When the Σ7 (0001) twist grain boundary in hcp Hf is calculated with RPBE (remark: not checked against measurements), the interfacial work of separation is 2.85 J m-2.
We ran RPBE on a (50-51) twin in TaN (WC prototype) (remark: not checked against measurements; a lower structure may exist) and found that its interfacial work of separation is 2.88 J m-2.